DFT results

compound  space group  case  measured  method  formation enthalpy [eV per atom]
MgO  -  -  formation enthalpy = -601.6 kJ/mol, or -3.118 eV/atom (298 K, microcrystal)  r²SCAN  -2.97
Ti0.25Cd0.75S  P63mc  random substitutional alloy  -  r2SCAN+rVV10  -0.84
trigonal Ni3Bi2  P-3m1  -  -  r2SCAN+rVV10  0.08
Zn2GeSiN4  I-4  -  -  r²SCAN  -0.64
CaFeSi2O6  C2/c  -  formation enthalpy = -2849.2 kJ/mol (hedenbergite, 298 K)  r2SCAN+U  -2.93
orthorhombic PuSBr  Pmmn  -  -  r2SCAN+rVV10  -2.01
monoclinic CrNpSe4  P2/m  -  -  r2SCAN+rVV10  -1.05
orthorhombic ZrMo2O8  -  -  -  r²SCAN  -2.53
monoclinic Na2Sn2S3  Cm  -  -  r2SCAN+rVV10  -0.89
LaPd0.5Ti0.5O3  Pnma  random substitutional alloy  -  r2SCAN+U  -3.02
In2V0.25Ti0.75O5  Pnma  random substitutional alloy  -  r2SCAN+U  -2.37
Zr3.75Y1.25Ge3  P63/mcm  random substitutional alloy  -  r²SCAN  -0.83
Zr0.733Y0.267Si  Cmcm  random alloy  -  r²SCAN  -0.92
Sr2V0.5Sn0.5O4  I4/mmm  random substitutional alloy  -  r2SCAN+U  -2.86
orthorhombic PrI2Cl  Cmcm  -  -  r2SCAN+rVV10  -2.01
tetragonal BaCoP  P4/nmm  -  -  r2SCAN+rVV10  -0.81
Cr0.062Si0.938Se2  P21/c  random substitutional alloy  -  r2SCAN+rVV10  -0.48
orthorhombic ErNiB4  Pbam  -  -  r²SCAN  -0.61
Dy0.75Gd0.25VO3  Pnma  random substitutional alloy  -  r2SCAN+U  -3.30
V1.25Al0.75O3  C2/c  random alloy  -  r2SCAN+U  -2.81
ZnGa0.75Al1.25O4  Fd-3m  random substitutional alloy  -  r²SCAN  -2.56
In4.5Sc1.5WO12  R-3  random alloy  -  r²SCAN  -2.33
BaGd2O4  Pnma  -  -  r²SCAN  -3.48
LiNbO3-type ZnGeO3  R3c  -  -  r²SCAN  -1.69
CuGa0.375Al0.625Te2  I-42d  random substitutional alloy  -  r2SCAN+rVV10  -0.37
rhombohedral CsBiF6  R-3  -  -  r²SCAN  -2.41
In0.75Gd1.25O3  Ia-3  random alloy  -  r²SCAN  -2.97
Sc0.25Y0.75AlO3  Pnma  random alloy  -  r²SCAN  -3.61
BaMo0.25W0.75O4  I41/a  random alloy  -  r²SCAN  -2.85
trigonal WSeS  P-3m1  -  -  r2SCAN+rVV10  -0.75
Cr1.5Ti0.5GeC  P63/mmc  random substitutional alloy  -  r²SCAN  -0.25
Ir0.746Ni0.254  Fm-3m  random substitutional alloy  -  r²SCAN  0.03